Q: What does DFT-PBE give for Al4P3As [Amm2]?
A: The polycrystalline longitudinal sound velocity is 7.223 km/s, the v_t (polycrystal) is 4.121 km/s and the Debye characteristic temperature from elastic data is 490.4 K.

Task: estimate the PET-OMAD-S (machine-learned potential) result for NbC [Fm-3m] (on the lattice of VC).
Answer: polycrystalline longitudinal sound velocity 10.63 km/s, v_t (polycrystal) 5.240 km/s and Debye characteristic temperature from elastic data 851.0 K
In the lab, unstrained NbC (NaCl type, Fm-3m) shows a Debye temperature of 740 K (from elastic constants).